| formula | space group | system | theory | remark | result |
|---|---|---|---|---|---|
| ZnInGaO4 | R3m, #160 | Cr at an interstitial site | r²SCAN with HSE06 band edges | a lower state may be missing; less sure for a partly filled d or f shell; an unsure finite-size correction; the host's gap may be too narrow; the guest may have taken a host atom's site | E(3+/4+) - E_VBM 1.17 eV; E_CBM - E(3+/4+) 1.86 eV |
| α-quartz SiO2(0001) with 9.7 geminal silanols per nm² | - | etch step (*O)Si(OH)3 + H2O(g) → *OH + Si(OH)4(g) (H2O breaking the last Si-O back bond; once the site has reacted with 1 H2O), 1.44 nm² cell | HSE06-D3(BJ)//r²SCAN+rVV10 with a CCSD(T) cluster correction | r2SCAN+rVV10 missed its lab check on barriers; a higher saddle may lie on the way | Ea (from the adsorbed state) 1.58 eV; TS energy relative to isolated reactants 0.96 eV; ΔE‡_rev (adsorbed products → TS) 1.24 eV |
| polar orthorhombic (Pca21) HfO2 with Ce on 6.25% of the cation sites | - | (001) film at +3% biaxial strain, one quasi-random Hf30Ce2O64 cell, single domain, axis 1 the long one and 3 along the polarization as counted from fluorite | LDA | not checked against measurements | d33,f along the film normal -7.32 pm/V |
| gaseous GeMe(NH2) | - | name: amido(methyl)germanium | B2GP-PLYP-D3(BJ)//ωB97X-D3(BJ) | not checked against measurements; more diffuse functions might bind the anion more; the ion is at best metastable | EA_adiab -0.08 eV; anion vertical electron detachment energy (VEDE) 0.19 eV |
| 2×1-reconstructed (100) face of silicon with one hydrogen atom chemisorbed on every dimer atom | - | band of the skeletal bend at N bonded to two C and Hf (mixed with the skeletal bend at Hf bonded to three N and Si; Hf-N stretch of N bonded to two C and Hf; the lower in wavenumber of 2 such; one mode per cell) at the reacting site after the step Si-H* + Hf(NEtMe)4 → Si-Hf(NEtMe)3* + HNEtMe, 1.2 nm² cell | rev-vdW-DF2 | the product may have lower forms | ν̃_harm 378 cm^-1 |
| α-Ga2O3 | R-3c, #167 | oxygen vacancies, charge +2, no free-carrier scattering, 1e20 defects/cm³ | PBEsol (partly with r²SCAN force constants) + T-matrix and Boltzmann transport | the same calculation in r2SCAN missed its lab check on dopants that give free carriers; the defect's scattering is probably a little low; the change in the bonds probably reaches beyond the atoms calculated; a lower structure may have been missed; this charge state may not be the stable one | 300 K lattice thermal conductivity k⊥c 12.9 W/mK; lattice contribution to the thermal conductivity in the c direction at 300 K 13.3 W/mK |
| RuAl | Pm-3m, #221 | unsupported (110) film with a thickness of 2.95 nm, made, 14 atomic layers | PBEsol on rescaled r²SCAN geometries | this method missed its lab check on elements' work functions | work function Φ 4.82 eV |
| clean W(110) surface | - | MoOCl4 adsorbed on a full inhibitor layer of trimethoxy(propyl)silane (bound by Si(nPr)(OMe)3 → SiC5H13O2* + CH2O* + ½ H2; 2.0 per nm²), less one molecule per cell,, 1.48 nm² cell, gas at 10 Pa | transition-state theory on r²SCAN+rVV10 | not checked against measurements; the reference layer relaxed to a lower form; with estimated vibrations | log10 of the equilibrium fractional coverage by the intact molecule at 400 °C, ignoring reactions 0.0 |